Computed values

With r2SCAN+rVV10, we obtain for SrCoN (space group P42/mmc) a density ρ of 5.32 g/cc, an energy above the lowest-energy combination of other phases of -12 meV/atom, a cohesive energy of 4.53 eV/atom and a D(E$_{F}$) of 0.06 per eV per atom.

Calculations on RbOH (space group Pnma) with DFT-r2SCAN yield a density ρ of 3.39 g/cc and a cohesive energy of 3.37 eV/atom. As measured, RbOH (orthorhombic) has a density of 3.2 g/cm³ (298 K).

Calculations on Zr2AsS2 (space group R-3m) with DFT-r2SCAN yield a density ρ of 4.72 g/cc, an energy above the lowest-energy combination of other phases of 62 meV/atom, a cohesive energy of 5.59 eV/atom and a D(E$_{F}$) of 0.43 per eV per atom.

With DFT-r2SCAN, we obtain for Sc3Si2 (space group P4/mbm) a density ρ of 3.27 g/cc, an energy above the lowest-energy combination of other phases of 54 meV/atom, a cohesive energy of 5.05 eV/atom and a D(E$_{F}$) of 0.75 per eV per atom.

With r2SCAN+rVV10, we obtain for SrAgAs (strontium silver arsenide) (space group P6$_{3}$/mmc) a density ρ of 6.12 g/cc and a cohesive energy of 3.65 eV/atom.

Calculations on Ba$_{3}$CaNd$_{8}$Pd$_{4}$O$_{20}$ (space group I4) with DFT-r2SCAN yield a density ρ of 7.26 g/cc and an energy above the lowest-energy combination of other phases of 34 meV/atom.

With DFT-r2SCAN, we obtain for the Sc-Rh-Tl compound ScRh$_{4}$Tl$_{4}$ (space group R$\bar{3}$m) a density ρ of 12.39 g/cc, an energy above the lowest-energy combination of other phases of 67 meV/atom, a cohesive energy of 4.03 eV/atom and a D(E$_{F}$) of 0.58 per eV per atom.

Calculations on Ba$_{2}$ZnCl$_{6}$ (barium zinc chloride) (space group P2$_{1}$) with r2SCAN+rVV10 yield a density ρ of 3.47 g/cc, an energy above the lowest-energy combination of other phases of 19 meV/atom and a cohesive energy of 4.03 eV/atom.

With DFT-r2SCAN, we obtain for TlTaF6 (space group R-3) a density ρ of 6.37 g/cc, an energy above the lowest-energy combination of other phases of -50 meV/atom and a cohesive energy of 5.12 eV/atom.

Calculations on cesium nitrite (CsNO$_{2}$) (space group Imm2) with r2SCAN+rVV10 yield a density ρ of 3.03 g/cc, an energy above the lowest-energy combination of other phases of 48 meV/atom and a cohesive energy of 3.82 eV/atom. In experiments on CsNO2 (cubic, Pm-3m), the density is 3.5 g/cm³.

With DFT-PBEsol, we obtain for Ho$_{2}$NiAgSb$_{2}$ (holmium nickel silver antimonide) (space group P$\bar{4}$m2) a density ρ of 9.25 g/cc and a D(E$_{F}$) of 0.34 per eV per atom.

Calculations on the Zr-Hg compound ZrHg$_{3}$ (space group Pm$\bar{3}$m) with DFT-r2SCAN yield a density ρ of 13.44 g/cc, an energy above the lowest-energy combination of other phases of 6 meV/atom, a cohesive energy of 1.88 eV/atom and a D(E$_{F}$) of 0.81 per eV per atom.